Computed values

Task: estimate the r2SCAN ΔSCF on r2SCAN+rVV10 geometries result for a surface Ni atom (bonded to 4 Si, and to C and Al of the adsorbate; 0.3 Å above the adsorbate-free surface's top heavy atom) beside intact adsorbed AlMe2(OiPr) on bare NiSi (010) substrate (Pnma axes, b < a, c) (coverage = 0.44/nm2) (remark: its lab check passed, but had no case like this; the thin slab distorts; the surface is metastable, as it has a lower form; at best metastable, as a reacted form is lower).
Answer: Ni 2p3/2 binding energy shift relative to the substrate peak -0.84 eV, initial-state term of ΔEB(Ni 2p3/2) relative to the substrate line -0.79 eV and final-state component of the Ni 2p3/2 CLS (referenced to the substrate line) -0.05 eV